compound & symmetry & functional & energy offset between the first and second valence bands [eV] \\
\hline
Rb$_{3}$Sr$_{2}$CaCl$_{9}$ & #164 & r2SCAN+rVV10 & 0.00 \\
JDF-L1 (Na$_{2}$TiSi$_{4}$O$_{11}$·2H$_{2}$O) & - & DFT (r2SCAN) & 0.00 \\
gunningite (ZnSO$_{4}$·H$_{2}$O) & - & DFT (r2SCAN) & 0.15 \\
RbAsClF$_{3}$ & #2 & DFT (r2SCAN) & 0.04 \\